Computed values

Ni3AlAg2Cu9 (Cm); r²SCAN; DOS near EF (about ±0.4 eV): 0.465 states/eV per atom; spin polarization around the Fermi energy: -19.59 %; maximum site-projected spin moment: 0.336 Bohr magnetons
Ni2Cu2Al3 (I4mm), +2.4% (001) biaxial strain, out-of-plane dimension fixed; TM; calculated E_gap: 0.00 eV
YZnAl (P63/mmc), at the lattice parameters of YZnSn; HISS; DOS near EF (about ±0.4 eV): 0.471 states/eV per atom
NaLi3O4 (P1), P1 ordering; HSE06+BSE (remark: doubtful: the cells may differ in a second way, such as a distortion that only some of them made, so their differences needn't come from the stated change); exciton binding energy (lowest direct state): 3.196 eV